harmonic transition-state theory on RPBE//rev-vdW-DF2 gives HCOOH* dissociation to COOH* + H* on CO/Rh(211) with 9.4 CO species/nm² (supercell area of 1.07 nm²) (remark: the barrier may be too high, as the path starts above the reactants' lowest state; the reactant is unbound in this method, so this means little) a log10(k$_{1}$/s⁻¹), forward step, T = 200 °C of 0.8, a log10(k$_{1}$/s⁻¹), forward step, T = 300 °C of 2.8 and a log10(k$_{1}$/s⁻¹), forward step, T = 400 °C of 4.2.
harmonic transition-state theory on rev-vdW-DF2 gives CH$_{3}$CH(CH$_{3}$)OH* → CH$_{3}$CH(CH$_{2}$)OH* + H* on Ir(111) with 2.5 Me-amd per nm² (1.61 nm² cell, Me-amd: N,N'-dimethylacetamidinate) (remark: this method missed its lab check on clean surfaces' barriers; may be too fast, as any rise to the separated fragments isn't counted) a log10(k$_{1}$/s⁻¹), forward step, T = 200 °C of 2.5, a log10(k$_{1}$/s⁻¹), forward step, T = 300 °C of 4.2 and a log10(k$_{1}$/s⁻¹), forward step, T = 400 °C of 5.3.
harmonic transition-state theory on r²SCAN+rVV10//rev-vdW-DF2 predicts that the elementary step HCO* → CH* + O* on O-covered Mo(110) with 10.7 preadsorbed O atoms per nm² (supercell area of 1.12 nm²) (remark: the same calculation in rev-vdW-DF2 missed its lab check on clean surfaces' barriers; the layer has a lower arrangement that the search missed) has a log10(k$_{1}$/s⁻¹), forward step, T = 200 °C of 6.3, a log10(k$_{1}$/s⁻¹), forward step, T = 300 °C of 7.4, a log10(k$_{1}$/s⁻¹), forward step, T = 400 °C of 8.2 and a common logarithm of the rate constant of the back reaction in s⁻¹ per site, at 300 °C and unit coverages of -5.1.